DFT results

- otherwise H-covered Si(001)-2×1, band of the twist of GeH2 bonded to two Si (mixed with the wag of GeH2 bonded to two Si; one mode per cell) at the reacting site before the step Cl* + H* → HCl(g) (with one atom from each of two neighbouring top atoms that aren't dimerised (SiH-Cl and GeH-H); each site atom also has an outer H), 2.4 nm² cell: rev-vdW-DF2 (remark: not checked against measurements) infrared intensity (per cell, field normal to the surface) 0.0 km/mol
- hydroxylated α-cristobalite SiO2(101) (single silanols, 4.9 OH/nm²), band of the O-H stretch of weakly hydrogen-bonded OH bonded to Si (one mode per cell) at the reacting site after the step O-H* + SiMe2(NMe2)2 → O-SiMe2(NMe2)* + HNMe2, A_cell = 1.6 nm²: rev-vdW-DF2 (remark: not checked against measurements; the product may have lower forms) infrared intensity (per cell, field normal to the surface) 5.8 km/mol
- β-phase Si3N4 (0001) surface with areal densities of 6.0 NH2/nm² and 6.0 NH/nm², band of the antisymmetric Si-N stretch of NH bonded to two Si (mixed with the bend of NH bonded to two Si; one mode per cell) at the reacting site before the step N-H* + MoF6 → N-MoF5* + HF, A_cell = 1.5 nm²: DFT-PBEsol (remark: not checked against measurements; less sure, as it couples to atoms that were held; rough, from few k-points) infrared intensity (per cell, summed over both in-plane directions) 470 km/mol